| crystal | symmetry | case | method | remark | vacuum work function [eV] |
|---|---|---|---|---|---|
| AuAg | P3̄m1, No. 164 | (0001) facet, 9.5 Å film | OFR2 | doubtful | 4.93 |
| CrPtNi₃ | C2/m, No. 12 | (100) facet, 12.7 Å film | WC | - | 4.10 |
| Fe₂HfSi₂ | Pbcm, No. 57 | (010) facet, 10.4 Å film | DFT-r2SCAN | doubtful | 4.26 |
| InBiS | - | I substituting for S in a sheet, 1 in 12 | DFT-r2SCAN | doubtful: a missing or small moment may come from starting with too little spin, or none | 3.58 |
| Ti₄Fe | I4/m, No. 87 | (100) facet, 10.6 Å film | DFT (LDA) | - | 3.72 |
| ScIrGa₂ | Cmcm, No. 63 | (110) facet, 7.7 Å film | r2SCAN+rVV10 | - | 3.60 |
| MnAsSe₄ | - | Ti substituting for Mn in a sheet, 16.7% Ti | DFT-r2SCAN | - | 5.59 |
| Ca₃YZr₂N₆ | - | thin (010)-oriented layer, about 10 Å thick ({11-20} on the underlying hexagonal axes), with Mg for the outermost Ca | DFT-PBEsol | - | 4.65 |
| La7Bi3N2 | Cmmm | (100) surface, 7.7 Å film | DFT-PBEsol | - | 2.73 |
| Pt₆Ag₅ | C2/m, No. 12 | (100) facet, 22.1 Å film | r2SCAN+SOC | - | 5.22 |
| SrIrNiZn | R3m | (11-20) surface, 8.4 Å film | GAM | - | 3.67 |
| FePt3Ga | C2/c | (001) surface, 8.7 Å film | r2SCAN+rVV10 | - | 5.11 |
| Hf₂Co₂In | - | thin (100)-oriented layer, about 7 Å thick (on the ordered crystal's own axes), with Mn for the outermost Co | DFT-HSE06 | - | 3.94 |
| Fe₅CoPt₄ | Pmmm, No. 47 | (110) facet, 4.3 Å film | DFT-HSE06 | - | 4.66 |
| TaNb₄CN₄ | I4mm, No. 107 | (110) facet, 8.8 Å film | HSEsol | - | 3.14 |
| VCo₃Ga₂ | P4/mmm, No. 123 | (110) facet, 11.4 Å film | vdW-DF2 | - | 4.96 |
| Ti2Co2Cu | P4/mbm | (100) surface, 13.3 Å film | vdW-DF3-opt1 | - | 4.04 |
| WCr₈ | I4/mmm, No. 139 | (110) facet, 6.1 Å film | DFT-r2SCAN | - | 4.87 |
| La₅Cu₄Zn | P4/mmm, No. 123 | (101) facet, 10.6 Å film | vdW-DF | - | 2.39 |
| Ta3Te4 | P63/m | (0001) surface, 7.1 Å film | HISS | - | 4.91 |
| L10 PtHg | - | (110) facet, 12.6 Å film | DFT-HSE06 | - | 4.62 |
| MoNi₃ | P6₃/mmc, No. 194 | (101̄0) facet, 4.3 Å film | DFT (LDA) | - | 4.92 |
| Zr5In | Cmmm | (010) surface, 6.8 Å film | DFT (LDA) | - | 4.22 |
| MnFe₇ | I4/mmm, No. 139 | (100) facet, 7.9 Å film | DFT-HSE06 | doubtful | 4.88 |
| Ti₃Ru₂Pt | P4/mmm, No. 123 | (101) facet, 11.7 Å film | HISS | - | 3.58 |
| Cu₂MoBr₆ | R3̄, No. 148 | two-dimensional structure, 2 layers | rVV10 | - | 5.80 |
| MnPd3Al4 | P4/mmm | (110) surface, 10.5 Å film | DFT-HSE06 | doubtful | 4.75 |
| Nb₂Co₃Al | P6₃/mmc, No. 194 | (101̄0) facet, 4.2 Å film | DFT-HSE06 | - | 3.80 |
| Y₃Ag₂In | P4/mmm, No. 123 | (101) facet, 10.3 Å film | DFT-PBEsol | - | 3.48 |
| Sc₂Pt₅Zn | Pbam, No. 55 | (100) facet, 8.3 Å film | DFT-HSE06 | - | 3.96 |
| Hf₂B₃ | Cmcm, No. 63 | (100) facet, 5.2 Å film | DFT-PBEsol | - | 4.60 |
| TaMoB | - | thin (001)-oriented layer, about 8 Å thick (on the ordered crystal's own axes), with Re for the outermost Mo | DFT-PBEsol | - | 4.13 |